Within DFT-PBEsol, InTiF5 [Imm2] is found to have a compression modulus of 30 GPa.
Pb5SSe3Te [R3m] was studied in DFT (r2SCAN) (remark: without LO-TO splitting), where its top zone-centre optical mode equals 202 1/cm.
Within WC, GeSc [Pnma] is found to have a mean density of states in a window of roughly ±0.2 eV centred on E_F of 0.474 states/eV per atom.
F6FeK [R-3m] was studied in hybrid DFT (HSE06), where its volume per atom equals 14.9 Å³/atom.
CdCu2S2SiTe2 [Fmm2] was studied in DFT (r2SCAN), where its ΔE_f equals -0.39 eV atom⁻¹.
K2HgTe2 [I4/mmm] was studied in HSEsol, where its absorption edge at α = 10 μm⁻¹ equals 3.482 eV, its R at 589 nm equals 14.28 %, its refractive index at a wavelength of 589 nm equals 2.215, its imaginary part of the refractive index at 589 nm equals 0.000, its refractive index at a wavelength of 193 nm equals 1.788 and its imaginary part of the refractive index at 193 nm equals 0.873.
Al2Ba3O9Zr [P-3m1] was studied in MACE-MPA-0 (machine-learned potential), where its C44 equals 59.93 GPa, its maximum phonon frequency at Γ (simulation cell) equals 661.9 1/cm, its Poisson's ratio from the Hill-averaged bulk and shear moduli equals 0.290, its longitudinal wave speed c_L in a polycrystal equals 6.104 km/s, its isotropic aggregate V_S equals 3.320 km/s and its Θ_D (elastic) equals 465.9 K.
Within DFT-PBEsol, TaW5 [Cmmm] is found to have a compression modulus of 304 GPa.
CrF5Rb2 [P4/mmm] ((001) biaxial strain, ε = +4.5%) was studied in hybrid DFT (HSE06), where its lattice parameter a equals 6.608 angstrom, its c equals 3.855 angstrom, its crystallographic density D_x equals 3.136 g/cm3, its avg. NN distance r_NN equals 2.195 angstrom, its shortest F–X distance (X in the first shell) equals 1.903 angstrom and its maximum distance from F to its first-shell neighbors equals 1.928 angstrom.
AlCuPtRu [Pmmm] was studied in AM05, where its volume per atom equals 13.1 Å³/atom.
AuInNiSn [P3m1] ((11-20) biaxial strain, ε = +1.5%) was studied in optB88-vdW, where its volume per atom equals 20.4 Å³/atom.
Within DFT (r2SCAN), ordered MgS0.25Se0.75 [Pm-3m] (+1.6% [110] uniaxial strain) is found to have a lowest Γ-point phonon frequency excluding acoustic modes (imaginary reported as negative) of 71.49 1/cm.
HgCN2 [R-3m] (on the lattice of CdCN2) was studied in PBEsol0, where its calculated direct gap E_g,dir equals 3.163 eV.
Si [Cmmm] was studied in MACE-MPA-0 (machine-learned potential), where its maximum phonon frequency at Γ (simulation cell) equals 298.1 1/cm.
Within DFT-PBEsol, AlInSTe [Pm] ((001) biaxial strain, ε = +0.5%) is found to have an ε_s of 20.5.
Within hybrid DFT (HSE06), NaP2RbZn2 [P4mm] is found to have a volume per atom of 23.1 Å³/atom.